Crystal & Space group & Case & Theory & Frequency of the lowest Γ-point optical mode (negative values denote imaginary frequencies) [cm-1] \\
\hline
RhGa2Al6 & P-62m & - & hybrid DFT (HSE06) & 91.40 \\
NbW2Al5 & P4/mmm, #123 & - & PET-MAD-S 1.6 (machine-learned potential) & 71.72 \\
HfZrAg & P4/nmm, #129 & - & DFT (PBEsol) & 67.76 \\
CoGe4 & P3121, #152 & - & DFT (PBEsol) & 84.29 \\
Cu2CdSiSe4 & I-42m, #121 & - & DFT (PBEsol) & 43.40 \\
Pd6NiGa & P4/mmm, #123 & - & PET-OMat-S (machine-learned potential) & -25.78 \\
CaIrFeP2 & I-4m2, #119 & - & DFT (r2SCAN) & 145.9 \\
TiCoCuAl & F-43m, #216 & - & EAM (force field) & 163.2 \\
CdPtSn & F-43m & - & rVV10 & 121.9 \\
nickel trialuminide & Pmmm, #47 & +1.6% biaxial strain in the (001) plane & vdW-DF & 108.6 \\
TiMnSe8 & P422, #89 & - & MACE-MPA-0 (machine-learned potential) & 34.04 \\
BaGa2GeO6 & R-3, #148 & - & SevenNet-l3i5 (machine-learned potential) & 67.24 \\